- Ga-on-In substitutional defect near the amorphous HfO₂/amorphous In₂O₃ heterointerface, 3.1 Å into the amorphous In2O3 from interface 1: DFT-HSE06 (remark: one site in one model; shallow levels aren't counted) stable charge state at the VBM of amorphous In₂O₃ 2 e, stable charge state at the CBM of amorphous In₂O₃ 0.00 e